Q: What does hybrid DFT (HSE06) give for Br3NaRb2 (C2/c)?
A: The calculated Eg^dir is 5.28 eV, the calculated SOC-corrected band gap is 5.13 eV and the calculated direct gap Eg,dir with spin-orbit coupling included is 5.13 eV.